Simulation summary

NbWCoCu in Pmm2, on the lattice of NbWIrCu; HSE06; density of states within about 0.2 eV of the Fermi level 0.540 states/eV per atom; mean Fermi velocity 4.643 10⁵ m/s
Mn3Si in Fm-3m; AM05+SOC (remark: doubtful); density of states within about 0.2 eV of the Fermi level 1.027 states/eV per atom; largest spin moment on one atom 2.199 μB; largest orbital moment on one atom, in size 0.015 μB; vs experimental value: ordered moment = 1.72 μB (D0_3, for Mn, 4.2 K, C site)
ZrIrGa5 in P4/mmm, +2% biaxial strain in the (001) plane; PBEsol; density of states within about 0.2 eV of the Fermi level 0.417 states/eV per atom; mean in-plane stress, positive in tension 2.982 GPa
Hg3MgSTe3 in Pmm2; SOGGA; density of states within about 0.2 eV of the Fermi level 0.022 states/eV per atom
Co5B2 in Cmmm; rVV10 (remark: doubtful: it relaxed to a cell whose proportions differ from the given one's by over 8%); density of states within about 0.2 eV of the Fermi level 1.122 states/eV per atom; spin polarisation near the Fermi level -53.52 %; largest spin moment on one atom 1.747 μB; magnetocrystalline anisotropy (positive for an easy axis) 0.065 meV/atom; magnetocrystalline anisotropy per volume (positive for an easy axis) 1.113 MJ/m³; orbital moment of the most magnetic element 0.051 μB
PdCo in Pmma, (001) biaxial strain, ε = +1.5%; rMS-RPBEl; density of states within about 0.2 eV of the Fermi level 0.757 states/eV per atom; mean Fermi velocity 3.483 10⁵ m/s; spin polarisation near the Fermi level -63.71 %; largest spin moment on one atom 2.082 μB; vs experimental value: unstrained PdCo (phase not stated): ordered moment = 1.97 μB (for Co, neutron diffraction)
K2AlF6 in P-3m1, at 20 GPa; r2SCAN; density of states within about 0.2 eV of the Fermi level 1.173 states/eV per atom
SnAlNb6 in Pm-3; r2SCAN; density of states within about 0.2 eV of the Fermi level 1.352 states/eV per atom